Compound  Symmetry  Functional  Result
C9H15NO  #4  r2SCAN+rVV10  number of electrons in occupied 2p states per N atom 3.8; occupied N 2p band center relative to the valence band maximum -4.77 eV
Nd3Co11B4  #191  r2SCAN  number of electrons in occupied 5d states per Nd atom 2.5; DOS-weighted average of E − EF over occupied Nd 5d states -2.87 eV; number of electrons in occupied 3d states per Co atom 7.8; DOS-weighted average of E − EF over occupied Co 3d states -2.36 eV; number of electrons in occupied 2p states per B atom 2.6; DOS-weighted average of E − EF over occupied B 2p states -3.89 eV